Computed values

We ran DFT (r2SCAN) on SrCaRu4Ga10 [C2/m] and found that its mean distance from Sr to its 20 nearest neighbours is 3.529 Å and its mean distance from Ca to its 20 nearest neighbours is 3.537 Å.

We ran hybrid DFT (HSE06) on V3Ag2 [I4/mmm] and found that its density of states within about 0.2 eV of the Fermi level is 0.550 states/eV per atom.

We ran rMS-RPBEl on the (110) facet of InCuAuY [F-43m, No. 216] (d_slab = 4.8 Å) and found that its work function is 3.56 eV.

When a neutral Sr vacancy in Sr4PtAg [P4/mmm] (24-atom cell) is calculated with SG4, the density of states within about 0.4 eV of the Fermi level is 0.518 states/eV per atom.